compound, symmetry, method, result
C5H4N2O4Zn, #14, r2SCAN+rVV10, electron effective mass along the c axis 5.9 mₑ
Ca4Bi2S, #139, r2SCAN+rVV10, effective mass of electrons in the (001) plane 0.29 mₑ; electron effective mass along the c axis 1.1 mₑ